Simulation summary

crystal, space group, case, method, remark, result
zinc-blende AlAs, F-43m, "Ag on Al's site, with the pure elements as reservoirs", HSE06, not checked against measurements, midgap formation energy 3.00 eV; ground-state defect charge for EF − EV = Eg/2 -1 e; formation energy in the 0 charge state with the Fermi level at the valence band maximum 3.29 eV; formation energy in the -1 charge state with the Fermi level at the valence band maximum 4.05 eV; formation energy in the -2 charge state with the Fermi level at the valence band maximum 5.15 eV
alpha-tin monoxide, -, "lithium interstitial, chemical potentials referenced to the elemental phases", HSE06, an unsure finite-size correction; a lower state may be missing; not checked against measurements, midgap formation energy 0.14 eV; ground-state defect charge for EF − EV = Eg/2 1 e; formation energy in the +1 charge state with the Fermi level at the valence band maximum -0.04 eV
wurtzite cadmium selenide, -, "copper at the cadmium position, chemical potentials referenced to the elemental phases", r2SCAN+rVV10 with HSE06 band edges + a polaron self-interaction correction, not checked against measurements, midgap formation energy 1.57 eV; ground-state defect charge for EF − EV = Eg/2 0.00 e
ordered In0.75Al0.25As, "P-43m, cubic", "ruthenium at the indium position, ordered compound, μi set to the pure elements", HSE06, a lower state may be missing; a hybrid suits this metal reservoir poorly; not checked against measurements, midgap formation energy 1.85 eV; ground-state defect charge for EF − EV = Eg/2 1 e; formation energy in the +1 charge state with the Fermi level at the valence band maximum 1.33 eV; formation energy in the 0 charge state with the Fermi level at the valence band maximum 1.92 eV; formation energy in the -1 charge state with the Fermi level at the valence band maximum 2.93 eV
zinc-blende InAs, F-43m, "P on As's site, with the pure elements as reservoirs", r2SCAN+rVV10 with HSE06 band edges, not checked against measurements, midgap formation energy 0.05 eV; ground-state defect charge for EF − EV = Eg/2 0.00 e
wurtzite beryllium oxide, -, "copper interstitial, chemical potentials referenced to the elemental phases", r2SCAN with HSE06 band edges, a lower state may be missing; not checked against measurements, midgap formation energy 8.16 eV; ground-state defect charge for EF − EV = Eg/2 1 e
rhombohedral barium titanate, -, "aluminum interstitial, chemical potentials referenced to the elemental phases", HSE06, a lower state may be missing; not checked against measurements, midgap formation energy -0.91 eV; ground-state defect charge for EF − EV = Eg/2 3 e; formation energy in the +3 charge state with the Fermi level at the valence band maximum -7.34 eV; formation energy in the +2 charge state with the Fermi level at the valence band maximum -3.96 eV
B-tantalum pentoxide, -, "silver at the tantalum position, chemical potentials referenced to the elemental phases", HSE06, a hybrid suits this metal reservoir poorly; not checked against measurements, midgap formation energy 12.05 eV; ground-state defect charge for EF − EV = Eg/2 -3 e; formation energy in the +3 charge state with the Fermi level at the valence band maximum 10.02 eV; formation energy in the -2 charge state with the Fermi level at the valence band maximum 17.26 eV; formation energy in the -3 charge state with the Fermi level at the valence band maximum 19.19 eV; formation energy in the -4 charge state with the Fermi level at the valence band maximum 22.19 eV
zircon-type hafnium silicate, -, "carbon interstitial, growth conditions chosen to minimise the dopant's formation energy, C chemical potential 0 eV referenced to the element", r2SCAN with HSE06 band edges, a lower state may be missing; not checked against measurements, midgap formation energy 7.06 eV
alpha-alumina, -, "rhenium at the aluminum position, chemical potentials referenced to the elemental phases", rev-vdW-DF2 with HSE06 band edges, not checked against measurements, midgap formation energy 7.66 eV; ground-state defect charge for EF − EV = Eg/2 1 e
ordered Hf0.5Zr0.5O2, "Cmmm, orthorhombic", "tungsten at the hafnium position, chemical potentials referenced to the elemental phases", rev-vdW-DF2 with HSE06 band edges, not checked against measurements, midgap formation energy 4.25 eV; ground-state defect charge for EF − EV = Eg/2 2 e
bixbyite In2O3, Ia-3, "interstitial Fe, with the pure elements as reservoirs", rev-vdW-DF2 with HSE06 band edges, a lower state may be missing; an unsure finite-size correction; not checked against measurements, midgap formation energy -0.05 eV; ground-state defect charge for EF − EV = Eg/2 3 e
ordered InAs0.25P0.75, "P-43m, cubic", "nitrogen at the phosphorus position, ordered compound, μi set to the pure elements", r2SCAN+rVV10 with HSE06 band edges, not checked against measurements, midgap formation energy 1.34 eV; ground-state defect charge for EF − EV = Eg/2 0.00 e
HfO2, Pca21, "La on Hf's site, with the pure elements as reservoirs", rev-vdW-DF2 with HSE06 band edges, not checked against measurements, midgap formation energy 1.68 eV; ground-state defect charge for EF − EV = Eg/2 -1 e
ZnInGaO4, R3m, "Ag on In's site, with the pure elements as reservoirs", HSE06, not checked against measurements, midgap formation energy 5.45 eV; ground-state defect charge for EF − EV = Eg/2 0.00 e; formation energy in the +2 charge state with the Fermi level at the valence band maximum 4.39 eV; formation energy in the +1 charge state with the Fermi level at the valence band maximum 4.67 eV; formation energy in the 0 charge state with the Fermi level at the valence band maximum 5.45 eV; formation energy in the -1 charge state with the Fermi level at the valence band maximum 7.25 eV
ferroelectric lithium tantalate, "R3c, rhombohedral", "magnesium at the lithium position, chemical potentials referenced to the elemental phases", r2SCAN with HSE06 band edges, not checked against measurements, midgap formation energy -1.80 eV; ground-state defect charge for EF − EV = Eg/2 1 e
CuAu-ordered Ga0.5Al0.5As, "P-4m2, tetragonal", "phosphorus at the gallium position, ordered compound, μi set to the pure elements", rev-vdW-DF2 with HSE06 band edges, not checked against measurements, midgap formation energy 2.34 eV; ground-state defect charge for EF − EV = Eg/2 1 e
α-Si3N4, P31c, "interstitial Al, with the pure elements as reservoirs", r2SCAN with HSE06 band edges, a lower state may be missing; the guest may have taken a host atom's site; not checked against measurements, midgap formation energy 3.90 eV; ground-state defect charge for EF − EV = Eg/2 1 e
cuprite cuprous oxide, -, "arsenic at the copper position, chemical potentials referenced to the elemental phases", r2SCAN with HSE06 band edges, not checked against measurements, midgap formation energy 1.45 eV; ground-state defect charge for EF − EV = Eg/2 0.00 e
cubic zinc selenide, -, "hydrogen at the selenium position, chemical potentials referenced to the elemental phases", r2SCAN with HSE06 band edges, not checked against measurements, midgap formation energy 3.04 eV; ground-state defect charge for EF − EV = Eg/2 1 e
rhombohedral lithium niobate, "R3c, rhombohedral", "hafnium at the lithium position, chemical potentials referenced to the elemental phases", rev-vdW-DF2 with HSE06 band edges, not checked against measurements, midgap formation energy -5.07 eV; ground-state defect charge for EF − EV = Eg/2 3 e
hexagonal La2O3, P-3m1, "N on O's site, on the 1a site with 6 La + 6 O neighbours at a mean 2.94 Å, with the pure elements as reservoirs", rev-vdW-DF2 with HSE06 band edges, not checked against measurements, midgap formation energy 4.68 eV; ground-state defect charge for EF − EV = Eg/2 -1 e
YAl3N4, Cm, "F on N's site, an ordered alloy, on the 2a site with 4 Al neighbours at a mean 2.02 Å, with the pure elements as reservoirs", rev-vdW-DF2 with HSE06 band edges, not checked against measurements, midgap formation energy -2.38 eV; ground-state defect charge for EF − EV = Eg/2 2 e
zinc-blende InSb, F-43m, "Te on Sb's site, with the pure elements as reservoirs", rev-vdW-DF2 with HSE06 band edges, an unsure finite-size correction; not checked against measurements, midgap formation energy -0.49 eV; ground-state defect charge for EF − EV = Eg/2 1 e
zinc-blende InP, F-43m, "As on P's site, with the pure elements as reservoirs", rev-vdW-DF2 with HSE06 band edges, not checked against measurements, midgap formation energy 0.08 eV; ground-state defect charge for EF − EV = Eg/2 0.00 e
h-BN, P63/mmc, "Sb on B's site, with the pure elements as reservoirs", HSE06, not checked against measurements, midgap formation energy 6.87 eV; ground-state defect charge for EF − EV = Eg/2 0.00 e; formation energy in the +2 charge state with the Fermi level at the valence band maximum 5.78 eV; formation energy in the +1 charge state with the Fermi level at the valence band maximum 6.17 eV; formation energy in the 0 charge state with the Fermi level at the valence band maximum 6.87 eV; formation energy in the -2 charge state with the Fermi level at the valence band maximum 16.75 eV
paratellurite (tellurium dioxide), -, "germanium at the tellurium position, chemical potentials referenced to the elemental phases", HSE06, not checked against measurements, midgap formation energy -0.82 eV; ground-state defect charge for EF − EV = Eg/2 0.00 e; formation energy in the 0 charge state with the Fermi level at the valence band maximum -0.82 eV; formation energy in the -2 charge state with the Fermi level at the valence band maximum 4.59 eV
rhombohedral yttrium oxyfluoride, "R-3m, rhombohedral", "boron interstitial, chemical potentials referenced to the elemental phases", HSE06, a lower state may be missing; not checked against measurements, midgap formation energy 1.53 eV; ground-state defect charge for EF − EV = Eg/2 3 e; formation energy in the +3 charge state with the Fermi level at the valence band maximum -8.41 eV; formation energy in the +1 charge state with the Fermi level at the valence band maximum 0.49 eV; formation energy in the 0 charge state with the Fermi level at the valence band maximum 5.19 eV; formation energy in the -1 charge state with the Fermi level at the valence band maximum 10.30 eV
wurtzite aluminum nitride, "P6_3mc, hexagonal", "zinc at the aluminum position, chemical potentials referenced to the elemental phases", HSE06, a lower state may be missing; not checked against measurements, midgap formation energy 3.20 eV; ground-state defect charge for EF − EV = Eg/2 -1 e; formation energy in the +1 charge state with the Fermi level at the valence band maximum 4.93 eV; formation energy in the 0 charge state with the Fermi level at the valence band maximum 5.09 eV; formation energy in the -1 charge state with the Fermi level at the valence band maximum 6.00 eV
hexagonal germanium dioxide, -, "iron at the germanium position, chemical potentials referenced to the elemental phases", HSE06, a hybrid suits this metal reservoir poorly; not checked against measurements, midgap formation energy 2.00 eV; ground-state defect charge for EF − EV = Eg/2 -1 e; formation energy in the +1 charge state with the Fermi level at the valence band maximum 1.39 eV; formation energy in the 0 charge state with the Fermi level at the valence band maximum 2.47 eV; formation energy in the -1 charge state with the Fermi level at the valence band maximum 4.92 eV
monoclinic arsenic triselenide, "P2_1/c, monoclinic", "boron interstitial, chemical potentials referenced to the elemental phases", r2SCAN+rVV10 with HSE06 band edges, a lower state may be missing; not checked against measurements, midgap formation energy 1.39 eV; ground-state defect charge for EF − EV = Eg/2 1 e
rhombohedral antimony telluride, -, "sulfur at the tellurium position, Wyckoff position 6c, 3-fold coordinated by Sb, mean distance 3.00 Å, elemental reservoirs", rev-vdW-DF2 with HSE06 band edges, an unsure finite-size correction; not checked against measurements, midgap formation energy -0.05 eV; ground-state defect charge for EF − EV = Eg/2 0.00 e